DFT results

Li4PaO5 in I4/m was studied in HSE, where its magnitude of the largest O magnetic moment within atomic spheres equals 0.20 μB.